K₂CuMnF₆ (P4/mbm, tetragonal) by r2SCAN+U → calculated E_g^dir 0.38 eV
K₂MnBr₆ (Fm3̄m, cubic) by r2SCAN+rVV10 → net spin moment 0.0 Bohr magnetons per atom
Nb₂O₃I₄ (C2, monoclinic) by r2SCAN+rVV10 → atomic volume 27 Å³/atom
Hf₂NSe₂ (P3̄m1, trigonal) by r2SCAN+rVV10 → net spin moment 0.0 Bohr magnetons per atom
Heusler ScCo₂Ga by DFT-r2SCAN → E_form -0.3 eV per atom
YOs₂C₂ (P3̄m1, trigonal) by DFT-r2SCAN → atomic volume 13 Å³/atom
wurtzite LaN by DFT-r2SCAN → E_form -1.5 eV per atom [lab value: LaN (Fm-3m): formation enthalpy = -299.4 kJ/mol (298 K)]
Ti₂TaOs₂Ir (P3̄m1, trigonal) by DFT-PBE → E_form -0.6 eV per atom
KOH·2H₂O (P4mm, tetragonal) by DFT-r2SCAN → E_form -1.2 eV per atom [lab value: KOH(H2O)2 (phase not stated): formation enthalpy = -251.2 kcal/mol, or -1.21 eV/atom (298.15 K)]
Na₃Cr₄F₁₂ (R3̄, rhombohedral) by r2SCAN+U → calculated electronic band gap 1.1 eV
Sr₂InTaO₆ (P2₁/c, monoclinic) by DFT-r2SCAN → shear modulus 80 GPa, E 206 GPa
Hf3Ta2Si3N (P63/mcm) by DFT-r2SCAN → atomic volume 15 Å³/atom